formula & case & functional & remark & areal number density of film Sc to electrode Ni contacts [per nm²] & smallest interatomic separation between film-side Sc and electrode-side Ni [Å] & average length of interfacial contacts between Sc atoms of the film and Ni atoms of the electrode [Å] \\
\hline
wurtzite Al₀.₈₆Sc₀.₁₄N(0001) capacitor with short-circuited Ni(111) electrodes & 8 cation layers, chemically ordered alloy with zigzag chains of the minority cation, face-centered cubic Ni strained to fit the film, sharp single-domain model, interface from which the polarization points away & r2SCAN+rVV10 & not checked against measurements & 6.6 & 2.60 & 2.91 \\